First-principles data

Crystal	Space group	Case	Method	Remark	Result	lab value
W2S3Se	-	Se(S)⁰ (site 2 of 3) in a sheet, calculated in a cell of 36 atoms	revPBE	-	calculated max. energy gap near E_F 1.883 eV; calculated E_LUMO − E_HOMO 1.883 eV	-
rhombohedral HgZnSSe	#160	-	MACE-MPA-0 (machine-learned potential)	-	C44 16.06 GPa	-
Si3N4	-	(0001) thin film, approx. thickness 7 Å, Sb instead of the outermost N	HSE06@PBE	-	electron affinity 3.5 eV	-
L12 MnPt3(111)	#221	4.4-Å-thick slab	DFT (PBE)	-	N(E) within ~0.2 eV of E_F 1.111 states/eV per atom; near-E_F spin polarization 5.48 %; largest atomic spin magnetic moment 3.888 μ_B	-
monoclinic CoPtNi(001)	#10	19.2-Å-thick slab	vdW-DF-cx	-	E_vac − E_F 5.0 eV	-
Sr2Pb2ZrSnTi2O12	I4mm	-	WC	-	calculated band gap 1.8 eV	-
hexagonal Y2O2S(11-20)	-	3.8-Å-thick slab	HSE06@PBE	-	calculated smallest valence-to-conduction band gap at the same k-point 3.969 eV	-
NbSe2	-	sheet	rSCAN	doubtful	N(E) within ~0.4 eV of E_F 0.688 states/eV per atom	-
sulvanite-type Cu3TaSe4	-	-	DFT (PBE)	-	E_form -0.5 eV/atom	-
hcp Co(0001)	#194	7.9-Å-thick slab	DFT-LDA	-	E_vac − E_F 4.2 eV	work function = 5.2 eV (single crystal, (0001) face, angle-resolved photoemission)
L11 NiCu(10-10)	#166	4.3-Å-thick slab	PW91	-	N(E) within ~0.2 eV of E_F 1.095 states/eV per atom; near-E_F spin polarization -61.60 %; largest atomic spin magnetic moment 0.633 μ_B	-
monoclinic Fe2Te3S	#6	-	DFT (PBE)	-	calculated band gap 0.0 eV	-
TiN(001)	-	12.8-Å-thick slab	DFT-LDA	-	N(E) within ~0.2 eV of E_F 0.370 states/eV per atom	-
KNaI2	R-3m	(11-20) surface, 7.1 Å film	PW91	-	electron affinity 1.5 eV	-
monoclinic TaMoSe4	#12	-	DFT-LDA	doubtful	N(E) within ~0.4 eV of E_F 0.481 states/eV per atom	-
monoclinic Sn2Ge3SiN8	#12	-	DFT (PBEsol)	-	lattice parameter along the a axis 10.30 Å; b-axis length 5.998 Å; lattice parameter c 5.957 Å	-
orthorhombic TiVSiGe	#25	-	MS2	-	N(E) within ~0.4 eV of E_F 0.625 states/eV per atom	-
cubic perovskite KMnF3	-	-	DFT (PBE)	-	lattice parameter along the a axis 4.248 Å; calculated density 3.271 g cm⁻³; ⟨d_NN⟩ 2.300 Å; mean K–neighbor distance (12 nearest neighbors) 3.004 Å	a = 4.19 Å (perovskite, 298 K, cubic or pseudocubic cell), density = 3.395 g/cm³ (perovskite, pycnometry)
monoclinic Fe2NiC	#9	-	r2SCAN meta-GGA	doubtful: it includes the strain energy of another functional's geometry	energy of mixing ΔE_mix (reference states: Ni3C and Fe3C, both in space group R-3c) 47.77 meV per atom	-
Janus PtSSe	-	nanosheet, 3-layer slab	PBE+D3(BJ)	doubtful	E_vac − E_F 5.6 eV	-
Na3TaS4	P-43m	neutral S vacancy, 32-atom cell	r2SCAN meta-GGA	-	max. displacement of host atoms 0.292 Å	-
rhombohedral NaFeO2(11-20)	#166	4.3-Å-thick slab	WC	-	magnetic moment 0.8 μB per atom	-
Ag2Cu3NiSn2	Amm2	-	DFT (PBEsol)	-	E_form 0.0 eV/atom	-
monoclinic CoPtNiAl3	#12	Ir(Pt), 1 in every 4 substituted	DFT (PBE)	-	substitution energy 0.1 eV	-
cubic YBi3Cl12	#229	-	PET-MAD-S 1.6 (machine-learned potential)	-	polycrystalline shear modulus in the Voigt-Reuss-Hill approximation 12.36 GPa; VRH-averaged elastic modulus E 33.24 GPa; highest Gamma-point phonon wavenumber of the calculated cell 315.4 cm⁻¹; Hill-averaged Poisson ratio 0.345	-
trigonal Sn4S4Te3Se	#156	nanosheet, 1-layer-thick film	PET-MAD-S 1.6+D3(BJ) (machine-learned potential)	-	E_form -0.3 eV/atom	-
tetragonal Zn4GeSiO8	#82	V(O)⁰ (next to 1 Si), calculated in a cell of 42 atoms	DFT (PBE)	-	max. displacement of host atoms 0.335 Å	-
hexagonal SrCuSb	#194	V(Sr)⁰, calculated in a cell of 24 atoms	r2SCAN meta-GGA	-	avg. 1NN radial relaxation around the defect (+ outward, − inward) -0.020 Å; max. displacement of host atoms 0.068 Å	-
SiC	P3m1	N substituting for C (site 4 of 5), 1 in 20	revPBE	doubtful: it includes the strain energy of another functional's geometry	substitution energy -0.1 eV	-
Ag2ClBr	R-3m	under -1.5% of biaxial strain in the (0001) plane ({111} on the underlying cubic axes)	HSE06+D3(BJ)	-	calculated max. energy gap near E_F 2.162 eV; calculated E_LUMO − E_HOMO 2.162 eV	-
monoclinic LuAlGa2O6	#8	-	DFT (PBE)	-	electron effective mass m* 0.31 mₑ	-
tetragonal Ga3P2As(100)	#119	7.8-Å-thick slab	DFT (PBEsol)	-	ionization potential (IP) 5.2 eV	-